{"compound": "Cr2Ni6Pd", "space_group": "C2/m", "method": "DFT-r2SCAN", "density of electronic states at ε_F [per eV per atom]": 1.09}
{"compound": "Pd5YCaAs2", "space_group": "P4/mmm", "method": "DFT-r2SCAN", "⟨q_Bader⟩(Ca) [e]": 1.35, "⟨q_Bader⟩(Y) [e]": 1.84, "⟨q_Bader⟩(Pd) [e]": -0.50, "⟨q_Bader⟩(As) [e]": -0.35}
{"compound": "CuCe3SiS7", "space_group": "P63", "method": "DFT-HSE06", "calculated minimum direct band gap [eV]": 2.79}
{"compound": "Ba6PoO8", "space_group": "Fm-3m", "method": "r2SCAN shifted to the HSE06 gap", "refractive index n (λ → ∞)": 2.01, "ε_∞": 4.05, "refractive index at a wavelength of 589 nm": 2.09, "V_d": 17, "direct absorption onset at α = 1 μm⁻¹ [eV]": 3.84, "calculated absorption edge offset above E_g [eV]": 0.61}
{"compound": "M-NbYO4", "method": "DFT-r2SCAN", "stiffness matrix element C46 [GPa]": -0.4}
{"compound": "Nb2RhCu", "space_group": "P4/mmm", "method": "DFT-r2SCAN", "ε′(633 nm)": -18, "imaginary part of the dielectric function at 633 nm": 25}
{"compound": "CsGdS2O8", "space_group": "P-3", "method": "r2SCAN shifted to the HSE06 gap", "direct absorption onset at α = 1 μm⁻¹ [eV]": 7.47, "calculated absorption edge offset above E_g [eV]": 0.07, "direct absorption onset at α = 10 μm⁻¹ [eV]": 8.93, "absorption coefficient at 589 nm from direct transitions [per μm]": 0.00, "ideal solar conversion efficiency of a 0.5 micron thick PV cell without phonon-assisted absorption [%]": 0.0}
{"compound": "La2Zn2Ge3", "space_group": "Cmcm", "method": "DFT-r2SCAN", "average QTAIM atomic volume of La [Å3]": 22.9, "average QTAIM atomic volume of Zn [Å3]": 16.8, "average QTAIM atomic volume of Ge [Å3]": 24.4}
{"compound": "PuU2Ba3O9", "space_group": "C2/m", "method": "r2SCAN+U", "energy separation between the spin-up and spin-down valence band maxima [eV]": 3.31, "onset of opposite-spin states above the bottom of the conduction band [eV]": 0.91}
{"compound": "Pd3Sr5", "space_group": "I4/mcm", "method": "DFT-r2SCAN", "ε′(633 nm)": -3.9, "imaginary part of the dielectric function at 633 nm": 11}
{"compound": "Zn2LaCa6", "space_group": "C2/m", "method": "DFT-r2SCAN", "stiffness matrix element C44 [GPa]": 13.1, "stiffness matrix element C55 [GPa]": 6.4, "stiffness matrix element C66 [GPa]": 16.9, "stiffness matrix element C15 [GPa]": -1.4, "stiffness matrix element C25 [GPa]": -1.6, "stiffness matrix element C35 [GPa]": 1.0}
{"compound": "ordered Mg0.5Hg0.5Se", "space_group": "P-4m2", "method": "r2SCAN+rVV10 shifted to the HSE06 gap", "refractive index n (λ → ∞)": 2.54, "ε_∞": 6.45, "refractive index at a wavelength of 589 nm": 2.81, "zero-frequency electronic birefringence Δn(0)": 0.027, "birefringence (λ = 589 nm)": 0.028, "direct absorption onset at α = 1 μm⁻¹ [eV]": 1.54}
{"compound": "Pt2YSrP2", "space_group": "P-3m1", "method": "DFT-r2SCAN", "V_zz(Sr) [×10²¹ V/m²]": -3.01, "quadrupole asymmetry parameter for strontium": 0.00, "absolute value of the nuclear quadrupole coupling constant of strontium [MHz]": 22.2, "Sr NQR frequency ν_NQR (highest line) [MHz]": 3.70, "V_zz(Y) [×10²¹ V/m²]": -1.16, "quadrupole asymmetry parameter for yttrium": 0.00}
{"compound": "Zn3Mg2La", "space_group": "P6/mmm", "method": "DFT-r2SCAN", "remark": "metallic, and in good metals electrons carry most of the heat", "carrier thermal conductivity at 300 K according to the Wiedemann–Franz law [W/(m K)]": 19, "bulk-to-shear modulus ratio": 1.40, "speed of longitudinal sound waves [km/s]": 4.63, "shear-wave speed c_s [km/s]": 2.80, "mean sound velocity v_m [km/s]": 3.09, "Debye temperature θ_D [K]": 337, "lower limit of lattice thermal conductivity [W/(m K)]": 0.76}
{"compound": "HgCsAsO4", "space_group": "P21/m", "method": "DFT-HSE06", "calculated E_gap [eV]": 3.25}
{"compound": "In2Pt2Sr", "space_group": "P21/m", "method": "DFT-r2SCAN", "unscreened plasma energy of the conduction electrons [eV]": 4.60, "minimum Drude plasma frequency over polarization directions [eV]": 3.28, "lowest-energy plasmon [eV]": 10.87, "Q_LSP (−ε′/ε″) at 633 nm": 0.68, "α_s (opaque sample) [%]": 34, "fraction of daylight transmitted by a 10-nm-thick film [%]": 32}